DFT results

When Sc2Pt4InGe in #38 is calculated with r²SCAN, the Fermi-level DOS including spin-orbit effects is 0.30 per eV per atom.

When FeRuIrGa in #216 is calculated with r²SCAN, the plasma frequency is 4.92 eV, the root mean square (RMS) electron velocity on the Fermi surface is 5.98 ×10⁵ m/s, the product of resistivity and mean free path is 12.9 ×10⁻¹⁶ Ω m² and the spin polarization of the current is 70 %.

When MgBrCl in #11 is calculated with r2SCAN+rVV10, the per-atom electron population of the occupied Br(4p) states is 5.7, the occupied Br 4p band center relative to the valence band maximum is -1.34 eV, the per-atom electron population of the occupied Cl(3p) states is 5.7 and the occupied Cl 3p band center relative to the valence band maximum is -2.18 eV.

We ran r²SCAN on Li3US4 in P2/c and found that its U-projected spin moment magnitude from a calculation with spin-orbit coupling is 1.07 μ_B.

We ran r²SCAN on BaCd in #221 and found that its shortest Ba–Cd distance is 3.67 angstrom.

We ran r2SCAN+rVV10 shifted to the HSE06 gap on Na2TlAsBr6 in #146 and found that its long-wavelength index of refraction is 2.16, its optical permittivity ε_opt is 4.66, its refractive index at 589 nm is 2.32, its birefringence in the long-wavelength limit is 0.014, its birefringence at 589 nm is 0.017 and its Abbe no. is 8.5.

We ran r²SCAN on La3Co2Si2N3 in #139 and found that its absorption cross section per unit volume of a small sphere in water from 400 to 700 nm is 14 μm²/μm³ and its absorption cross section per unit volume of a small sphere in water from 700 to 1350 nm is 7.6 μm²/μm³.

We ran r²SCAN on ordered Sc2PSe0.5S0.5 in #119 and found that its absorption cross section per unit volume of a small sphere in water from 400 to 700 nm is 12 μm²/μm³ and its absorption cross section per unit volume of a small sphere in water from 700 to 1350 nm is 19 μm²/μm³.

When GdNiAl4Ge2 in #166 is calculated with r²SCAN, the computed Eg is 0.00 eV.

When C10H10HgI2N4 in #2 is calculated with r2SCAN+rVV10 shifted to the HSE06 gap, the index of refraction at 38° to the a-axis for a wavelength of 589 nm is 1.86, the 589 nm refractive index along an indicatrix axis inclined at 35° to b is 2.03 and the 589 nm refractive index for polarization 50° off the c-axis is 2.91.

We ran r²SCAN on LaNiSb in #109 and found that its reflectivity (450 nm) is 34 %, its reflectivity (550 nm) is 40 %, its reflectivity (633 nm) is 43 % and its reflectivity (650 nm) is 43 %.

We ran r²SCAN on SrZn2Sn2 in #12 and found that its ΔEf is -0.39 eV per atom.

When Ti5MnRu4 in #123 is calculated with r²SCAN, the magnetic ordering (Curie) temperature is 448 K, the mean-field critical temperature is 811 K, the Curie–Weiss temperature is 811 K and the energy width of the spin-wave spectrum is 404 meV.

We ran r²SCAN on Ta2Nb5Ni6 in #166 and found that its elastic shear modulus is 94.4 GPa, its elastic modulus is 247 GPa, its Poisson's ratio (μ) is 0.31, its crystal density is 10.5 g/cm3, its bulk modulus −V(∂P/∂V) is 217 GPa and its universal anisotropy factor AU is 0.13.

We ran r²SCAN on Sr3Zn2In9 in #71 and found that its bare intraband plasma frequency ħω_p is 4.08 eV, its lowest unscreened intraband plasma energy over electric-field directions is 3.87 eV, its position of the lowest plasmon resonance is 11.05 eV, its −ε1/ε2 at 633 nm is 0.38, its opaque-surface solar absorptance α_sol is 32 % and its fraction of daylight transmitted by a 10-nm-thick film is 17 %.

We ran r²SCAN on Mn2TiSi in #123 and found that its absorption cross section per unit volume of a small sphere in water from 400 to 700 nm is 12 μm²/μm³ and its absorption cross section per unit volume of a small sphere in water from 700 to 1350 nm is 4.9 μm²/μm³.

We ran r²SCAN on Hg3(PO4)Cl in #198 and found that its me* is 1.20 m_0.

We ran r2SCAN+U on Ag2Ni2TeO6 in #12 and found that its Ni-projected spin moment magnitude from a calculation with spin-orbit coupling is 1.68 μ_B.

We ran r²SCAN on ScPdZnGa in #216 and found that its ε1 at 633 nm is -2.8 and its absorptive part ε2 of the complex permittivity for 633 nm light is 20.

We ran r2SCAN+rVV10 on Y4SbTe3 in #221 and found that its ΔEf is -1.54 eV per atom.

We ran r²SCAN on LaMgPd5P2 in #123 and found that its density of states at the Fermi level is 0.22 per eV per atom.

We ran r2SCAN+U on Fe2V4O13 in #14 and found that its band-gap shift per unit pressure is 12.5 meV/GPa, its computed change in band gap per unit volumetric strain is -0.45 eV, its fractional change in magnetic moment per fractional change in volume is 0.01 and its bulk modulus −V(∂P/∂V) is 35.9 GPa.

We ran r²SCAN on Zr2N in #136 and found that its elastic shear modulus is 71.4 GPa, its elastic modulus is 190 GPa, its Poisson's ratio (μ) is 0.33, its crystal density is 6.74 g/cm3, its bulk modulus −V(∂P/∂V) is 184 GPa and its universal anisotropy factor AU is 8.2.

We ran r2SCAN+rVV10 on hexagonal K3Sb and found that its band-gap shift per unit pressure is 112 meV/GPa, its computed change in band gap per unit volumetric strain is -1.56 eV, its computed direct-gap volume deformation potential aV is -1.72 eV and its bulk modulus −V(∂P/∂V) is 13.9 GPa.